{"formula": "Ca1 Cu1 O7 P2", "sg": "P2₁/c", "xc": "PBE0", "formation energy per atom [eV per atom]": -2.36}
{"formula": "O18 Pb2 Se5 V3", "sg": "Pnma", "xc": "r²SCAN+rVV10, corrected for spin-orbit coupling", "formation energy per atom [eV per atom]": -1.51}